Simulation summary

formula & case & theory & remark & result \\
\hline
TiN (100), bare & reaction [C4H7O]* + Ru(chd)(CO)3 → [C4H7O]Ru(chd)(CO)2* + CO (Ru(chd)(CO)3 = tricarbonyl(1,3-cyclohexadiene)ruthenium) at a full inhibitor layer of butanal (bound by butanal → C4H7O* + ½ H2; 5.6 per nm²), 1.78 nm² cell & r2SCAN+rVV10 & not checked against measurements; from a constrained structure, not a true saddle; its electronic state is in doubt & activation energy Ea referenced to the adsorbed state 4.91 eV \\
(NH2 + H)/Si(100)-(2×1) at one pair per dimer with all NH2 along the same edge of the row & reaction N-H* + ZrCl4 → N-ZrCl3* + HCl (first ligand exchange), 1.18 nm² cell & HSE06-D3(BJ)//r2SCAN+rVV10 with a ωB97M-V cluster correction & r2SCAN+rVV10 missed its lab check on barriers; a higher saddle may lie on the way & forward barrier from the adsorbed state 1.34 eV; energy of the activated complex with the isolated reactants taken as zero -0.74 eV; reverse barrier (from an intermediate) 0.60 eV; effective barrier with desorption included (largest climb from any state to a later one along the reaction path) 1.86 eV \\
amorphous SiO2 surface with an OH density of 4.1 nm⁻² & reaction [C2H3O2]* + Ru(acac)3 → acac* + [C2H3O2]Ru(acac)2 (Ru(acac)3 = tris(acetylacetonato)ruthenium) at a full inhibitor layer of acetic acid (bound by AcOH + OH* → C2H3O2* + H2O; 3.4 per nm²), less one molecule per cell,, 1.45 nm² cell & optB88-vdW//r2SCAN+rVV10 & not checked against measurements; crowded by its periodic images; one patch of a glass that a learned potential made; the slab has a lower form & activation energy Ea referenced to the adsorbed state 2.23 eV \\
otherwise H-covered diamond(001)-2×1 & reaction C2H4(g) → C2H4* (addition to dangling bonds; one C atom bonds to the bare site) at a bare C atom, a neighbouring C bears H, 1.01 nm² cell & RPBE//r2SCAN+rVV10 & r2SCAN+rVV10 missed its lab check on barriers & Ea (relative to the adsorbed state) 0.35 eV; ΔE‡ measured from the infinitely separated reactants 0.50 eV; Ea,rev 0.75 eV; maximum uphill energy along the reaction pathway, from any state to any later one 0.50 eV \\
β-Si3N4(0001) with mixed NH2 (6.0 per nm²) and NH (6.0 per nm²) termination & reaction N-MoF5* + NH3 + NH3 → N-MoF4(NH2)* + NH3·HF (co-reactant's ligand exchange; following N-H* + MoF6 → N-MoF5* + HF; the grafted Mo is bonded to one N of the surface; one surface proton has also moved), 1.50 nm² cell & rev-vdW-DF2//r2SCAN+rVV10 & r2SCAN+rVV10 missed its lab check on barriers; the relay never takes the proton & Ea (relative to the adsorbed state) 0.72 eV; ΔE‡ measured from the infinitely separated reactants -0.13 eV; ΔE‡_rev (referenced to an intermediate) 0.54 eV \\
non-crystalline Al2O3 with 7.2 F atoms per square nanometre & ligand transfer F* + SiCl2(CH3)2 → Cl* + SiFCl(CH3)2, which hands Cl to a top Al atom (originally bonded to 2 O and 2 F), 1.11 nm² cell & rev-vdW-DF2//r2SCAN+rVV10 & r2SCAN+rVV10 missed its lab check on barriers; one patch of a glass that a learned potential made; the barrier may be largely the molecule's release from another site; the surface is metastable, as it has a lower form & activation energy Ea, referenced to the adsorbed state 0.80 eV; relative energy of the transition state, with the separated reactants as zero 0.10 eV; backward barrier from the adsorbed product state 0.86 eV \\
otherwise hydrogen-terminated Si(001) 2x1 surface & reaction F* + H* → HF(g) (recombinative desorption) at neighbouring atoms of two dimers in one row (Ge-F and Ge-H), 2.36 nm² cell & HSE06-D3(BJ)//r2SCAN+rVV10 & r2SCAN+rVV10 missed its lab check on barriers; a state with two lone dangling bonds may have a lower, spin-polarized form & activation energy barrier (Ea) 1.92 eV; backward barrier from the adsorbed products 0.27 eV; overall reaction barrier, maximum energy rise from any state to a subsequent state, including product desorption 1.94 eV \\
m-HfO2(-111), clean surface & ligand transfer O* + MoF6 → O-MoF5* + F*, which hands F to a top Hf atom (originally bonded to 6 O), 1.31 nm² cell & HSE06-D3(BJ)//r2SCAN+rVV10 & not checked against measurements; a higher saddle may lie on the way & activation energy Ea, referenced to the adsorbed state 0.19 eV; relative energy of the transition state, with the separated reactants as zero -2.58 eV; reverse reaction barrier 0.47 eV \\